KFeAs2O7 (P-1): theory against experiment

Density: calculated: r2SCAN+rVV10 3.88 g/cm³; r2SCAN+U 3.77 g/cm³ | experiment: 3.799 g/cm³ (single crystal, calculated from X-ray cell, X-ray diffraction)